Calculated properties

## wurtzite ZnO in P63mc, Li on Zn's site next to a vacancy of O, charge +1, atom: Zn with 3 O at 1.89 to 1.90 Å, 2.4 Å from the defect
r²SCAN results
Zn Bader charge q (ground state): 1.20 e
shift in the QTAIM atomic charge of Zn from its value in the defect-free crystal: -0.07 e

## InGaZnO₄ (IGZO) in P2/m, Mg–Sn complex (Mg_Zn–Sn_In), q = +1 defect on the In lattice site with d(In–O) = 2.17–2.23 Å (×6), Ga/Zn row-ordered model
r²SCAN results
Bader charge of one Zn atom 4.8 Å from the defect center: 1.33 e